Calculations on ThPb₃ (Pm3̄m) with isotropic Eliashberg theory in PBEsol, with spin-orbit coupling yield an isotropic Eliashberg T_c with SOC of 2.9 K.

Calculations on LiPdTl2 (Fm-3m) with isotropic Eliashberg theory in PBEsol, with spin-orbit coupling yield an isotropic Eliashberg T_c with SOC of 1.2 K.

Calculations on LuAgPb (F4̄3m) with isotropic Eliashberg theory in PBEsol, with spin-orbit coupling yield an isotropic Eliashberg T_c with SOC of 0.0 K.

With isotropic Eliashberg theory in PBEsol, with spin-orbit coupling, we obtain for Li₂TlIn (Fm3̄m) an isotropic Eliashberg T_c with SOC of 2.5 K.

With isotropic Eliashberg theory in PBEsol, with spin-orbit coupling, we obtain for Ca₂HgGa (Fm3̄m) an isotropic Eliashberg T_c with SOC of 0.5 K.

With isotropic Eliashberg theory in PBEsol, with spin-orbit coupling, we obtain for ordered Ta₀.₅Nb₀.₅ (Pm3̄m) an isotropic Eliashberg T_c with SOC of 10.7 K.